{"formula": "Cl3 Cs2 F1 H2", "sg": "Fmm2, no. 42", "case": "-1.2% axial strain in the [100] direction", "xc": "DFT-PBEsol", "energy relative to the unstrained structure [meV atom⁻¹]": 0.176, "σ_uniaxial (tensile > 0) [GPa]": -0.172}
{"formula": "HfSiO4", "sg": "I41/amd", "case": "+1% biaxial strain in the (110) plane", "xc": "r2SCAN0", "computed Eg (direct) [eV]": 8.848, "energy relative to the unstrained structure [meV atom⁻¹]": 2.427, "avg. in-plane stress (+ = tension) [GPa]": 3.636}
{"formula": "intermetallic BaPt2Zn2", "sg": "I4/mmm, no. 139", "xc": "DFT-r2SCAN", "lattice parameter a [angstrom]": 4.367, "lattice parameter c [angstrom]": 10.96, "D_calc [g/cc]": 10.46, "mean NN distance [angstrom]": 2.742}
{"formula": "Sr2Zn4AlInSi2", "sg": "C2", "xc": "DFT-PBEsol", "volume [Å3/atom]": 20}